Calculated properties

At the B2GP-PLYP-D3(BJ)//ωB97X-D3(BJ) level, the gas-phase DEA channel MgH(CH=CH2) + e⁻ → MgH⁻ + C<sub>2</sub>H<sub>3</sub> (remark: not checked against measurements) shows a thermochemical onset at 0 K of 2.35 eV. According to r2SCAN, V_O near the a-SiO<sub>2</sub>/a-InGaZnO<sub>4</sub> interface (0.7 Å into the amorphous InGaZnO4 from interface 2, at a site bonded to 1 In + 1 Si + 1 Zn) (remark: one site in one model; shallow levels aren't counted; a lower structure may be missing) has a stable defect charge from VBM to CBM of amorphous InGaZnO<sub>4</sub> of 2 e. According to r2SCAN ΔSCF on r2SCAN+rVV10 geometries, an O atom (bonded to H and C, and to Ga of the surface; donating an H bond to O) of intact adsorbed iPrOH on amorphous InGaZnO<sub>4</sub> with 6.9 OH groups/nm² (coverage 0.86 per nm²) (remark: not checked against measurements; one small patch, and a learned potential made the glass; the surface is metastable, as it has a lower form) has a core-level O 1s binding-energy shift (relative to O bonded to H and C in gaseous iPrOH) of -0.65 eV, an initial-state part of the O 1s shift (relative to O bonded to H and C in gaseous iPrOH) of 1.18 eV and a final-state (screening) part of the O 1s shift (relative to O bonded to H and C in gaseous iPrOH) of -1.83 eV. At the rev-vdW-DF2 level, the reaction CH3Cl* → CH3* + Cl* on Si-terminated TiSi(210) (axes b < c < a) (remark: not checked against measurements) shows a reaction energy with each species adsorbed separately of -1.19 eV. According to rev-vdW-DF2, Rh(CH<sub>2</sub>CCH<sub>2</sub>)(CO)<sub>2</sub>* → Rh(CO)<sub>2</sub>* + CH<sub>2</sub>CCH<sub>2</sub>* on Si-terminated RhSi(011) (MnP-type, b < a < c) has a Rh-C bond length in the transition state (breaking bond) of 4.07 Å, a rigid-slab imaginary frequency at the first-order saddle point, given as a positive number of 144 cm⁻¹, a net Bader charge of the adsorbate at the transition state of -1.96 e and a change in forward activation energy on including zero-point energy of -0.06 eV. According to rev-vdW-DF2, the band of the Ge-H stretch of GeH bonded to Ge and two Si (one mode per cell) at the reacting site after the step Si-H* + MoO2Cl2 → Si-MoO2Cl* + HCl on Si0.5Ge0.5(100)-(2×1), with one H on each dimer atom (1.2 nm² cell) (remark: one random arrangement of the alloy; the product may have lower forms) has an average bond length for the stretching mode of 1.548 Å. At the r2SCAN+rVV10 level, the ligand transfer F* + NbCl5 → Cl* + NbFCl4, which hands Cl to a top Hf atom (originally bonded to 5 F and 1 O) on amorphous-phase HfO<sub>2</sub>, θ(F) = 6.7 nm⁻² (1.19 nm² cell) (remark: this method missed its lab check on barriers; a higher saddle may lie on the way; a lower path may exist; one patch of a glass that a learned potential made; the barrier may be largely the molecule's release from another site; the surface is metastable, as it has a lower form) shows an activation energy from the adsorbed state of 0.86 eV, a transition-state energy relative to the separated reactants of -0.69 eV and an E<sub>a</sub>,rev (from the adsorbed products) of 0.18 eV. According to ωB97M-V//r2SCAN+rVV10, the reaction AcOH → OAc* + H* (by O-H scission, opening one of the surface's Si-N bonds; AcOH = acetic acid) on amorphous Si<sub>3</sub>N<sub>4</sub> with surface densities of 4.3 NH<sub>2</sub> and 4.3 NH per nm² (1.16 nm² cell) (remark: not checked against measurements; its edge-sharing tetrahedra may be unusually reactive; one patch of a glass that a learned potential made; the slab has a lower form) has an energy change of reaction from isolated reactants to adsorbed products of -1.25 eV. According to r2SCAN+rVV10, the reaction O-H* + InCp → O-In* + CpH (InCp = (cyclopentadienyl)indium) on amorphous SiO<sub>2</sub> with 4.1 OH/nm² (1.45 nm² cell) (remark: one patch of a glass that a learned potential made; the slab has a lower form) has a H–C separation at the saddle point for the bond that forms of 1.42 Å, an In–O separation at the saddle point for the bond that forms of 2.41 Å, an O–H separation at the saddle point for the bond that breaks of 1.21 Å, an In-C interatomic distance at the TS geometry (min. of 5 bonds broken in the reaction) of 2.68 Å, a longest indium–carbon distance in the transition state among the 5 such bonds broken in the reaction of 3.46 Å and a minimum possible magnitude of the transition state's imaginary frequency of 928 cm⁻¹. At the CCSD(T)//ωB97X-D3(BJ) level, the gas-phase dissociative ionization e⁻ + HfCl(OEt) → HfCl⁺ + OEt + 2 e⁻ (remark: not checked against measurements; the spin-orbit correction may lower a closed shell slightly too much; a structure keeps a stray imaginary mode) shows a thermochemical onset at 0 K of 12.54 eV. According to transition-state theory on optB88-vdW//r2SCAN+rVV10, the reaction Mo(NMe2)4 → Mo(NMe2)3* + NMe2* (Mo(NMe2)4 = tetrakis(dimethylamido)molybdenum) at a full inhibitor layer of acetylacetone (enol) (bound by Hacac → C5H7O2* + ½ H2; 2.7 per nm²), less one molecule per cell, on bare tungsten(110) (1.48 nm² cell, gas at 10 Pa) (remark: not checked against measurements; from a constrained structure, not a true saddle; its electronic state is in doubt; the top may be a constrained point on the way into the layer; with estimated vibrations) has a log10 of the forward rate constant from the adsorbed state (s⁻¹) at 250 °C of -7.9. At the r2SCAN level, wurtzite GaN with Mg on 16.7% of the cation sites and Hf on 16.7% of the cation sites ((0001) film at -2% biaxial strain, one quasi-random Ga32Mg8Hf8N48 cell, single domain) (remark: not checked against measurements) shows an e<sub>33</sub> of 0.99 C/m2, an e<sub>31</sub> of -0.60 C/m2, an e<sub>15</sub> of -0.38 C/m2 and a thin-film piezoelectric stress constant e31,f (clamped) of -0.98 C/m2. According to rev-vdW-DF2//r2SCAN+rVV10, the reaction O-Zr(NEtMe)3* + H2O → O-Zr(NEtMe)2(OH)* + HNEtMe (co-reactant's ligand exchange; following O-H* + Zr(NEtMe)4 → O-Zr(NEtMe)3* + HNEtMe; the grafted Zr is bonded to two O of the surface) on m-ZrO<sub>2</sub>(-111) surface hydroxylated with 4.5 bridge-bonded OH per nm² (1.33 nm² cell) (remark: not checked against measurements) has a reactant adsorption energy (negative if bound) of -1.05 eV, an overall reaction energy, from separated reactants to separated products of -0.70 eV, a ΔE<sub>rxn</sub> from the separated reactants to the separated products, at the most favourable site found of -0.88 eV, a reaction energy to the adsorbed product state, referenced to the separated reactants, before desorption of -0.79 eV and a ΔE<sub>des</sub> of the gaseous product of 0.09 eV. According to harmonic transition-state theory on rev-vdW-DF2, SiHI* → SiH* + I* on Cu(111) (remark: this method missed its lab check on barriers) has a decadic logarithm of the forward rate coefficient in s⁻¹ at 200 °C of 11.8, a decadic logarithm of the forward rate coefficient in s⁻¹ at 300 °C of 11.9, a decadic logarithm of the forward rate coefficient in s⁻¹ at 400 °C of 11.9 and a log10 k<sub>b</sub> (s⁻¹ per site, unit coverages) at 300 °C of 8.3. At the optB88-vdW//rev-vdW-DF2 level, NH<sub>2</sub> adlayer on the Pt(111) surface (1.29 nm² cell) (remark: the surface itself rearranges) shows an adlayer formation energy per adsorbate at 7.8/nm², with gaseous NH<sub>3</sub> and H<sub>2</sub> as reference states of 0.21 eV. According to CCSD(T)//ωB97X-D3(BJ), the electron-impact fragmentation of OsBr<sub>3</sub> gas into the cation OsBr<sub>2</sub>⁺ and the atomic anion Br⁻ (remark: not checked against measurements) has a thermochemical onset at 0 K of 8.24 eV.